Compound & Space group & Functional & Bulk modulus [GPa] & observed \\
\hline
C$_{12}$H$_8$MnN$_{10}$ & P$\bar{1}$ & r2SCAN+rVV10 & 13 & - \\
MgRhF6 & R-3 & r²SCAN & 34 & - \\
AgAu$_6$Al & P4/mmm & r²SCAN & 145 & - \\
SrLa$_2$ZnO$_5$ & I4/mcm & r²SCAN & 113 & - \\
Ti2PtAl3 & Cmmm & r²SCAN & 144 & - \\
Sr$_2$MnNi$_3$As$_4$ & P$\bar{4}$m2 & r²SCAN & 88 & - \\
B2 YZn & Pm$\bar{3}$m & r²SCAN & 66 & bulk modulus = 62 GPa \\
Sc4CoCu2Zn & R-3m & r²SCAN & 90 & - \\
SrNi$_3$Si$_2$ & P6$_3$/mmc & r²SCAN & 110 & - \\
YCu$_5$ & F$\bar{4}$3m & r²SCAN & 121 & - \\
Ba$_2$Si$_3$O$_8$ & P2$_1$/c & r²SCAN & 64 & - \\
Ba$_3$Al$_2$S$_6$ & C2/c & r2SCAN+rVV10 & 40 & - \\